Be2 Nb3 [P4/mbm]
functional: HSE06
remark: not checked against measurements
ρ₀λ product along a (constant mean free path approximation): 11.4 ×10⁻¹⁶ Ω m²
ρλ along the c axis at constant λ: 7.80 ×10⁻¹⁶ Ω m²
ρλ averaged over directions at constant λ: 9.88 ×10⁻¹⁶ Ω m²

cyclo[CH(SiH₂)CHCHCHCH](ads) on RhSi(011) (Si-terminated, MnP prototype, b < a < c)
functional: rev-vdW-DF2
remark: this method missed its lab check
reaction energy to form it from the gases SiH₄, CH₄ and H₂: 3.44 eV